Crystal; Case; Functional; Remark; Result
amorphous Al2O3 surface bearing 7.2 OH groups per nm²; reaction O-H* + Ru(C6H6)(chd) → O-Ru(C6H6)(chd·H)* (Ru(C6H6)(chd) = (benzene)(1,3-cyclohexadiene)ruthenium), cell footprint 1.11 nm², gas pressure set to 10 Pa; transition-state theory on HSE06-D3(BJ)//r2SCAN+rVV10; "r2SCAN+rVV10 missed its lab check on sticking probabilities; a lower path may exist; includes a surface proton's move; one patch of a glass that a learned potential made; other bonds change too; the product can fall back, so it assumes a further step that takes 1 s; the slab has a lower form"; "log10 of the net rate per site in s⁻¹, ignoring competing reactions (150 °C) -3.9; log10 of the net rate per site in s⁻¹, ignoring competing reactions (250 °C) -6.1; log10 of the net rate per site in s⁻¹, ignoring competing reactions (350 °C) -7.6; log10 of the net rate per site in s⁻¹, ignoring competing reactions (450 °C) -8.6"
bare (0001) face of ruthenium; "TiBr4 adsorbed on a full inhibitor layer of (dimethylamino)trimethylsilane (bound by SiMe3(NMe2) → SiC5H14N* + ½ H2; 1.9 per nm²), cell footprint 1.57 nm², gas pressure set to 10 Pa"; transition-state theory on r2SCAN+rVV10; "not checked against measurements; it binds more strongly between the inhibitors; the adsorbed precursor is ionized, so this holds only at about one per cell; with estimated vibrations"; log10 of the equilibrium fractional coverage by the intact molecule, ignoring reactions (400 °C) -6.5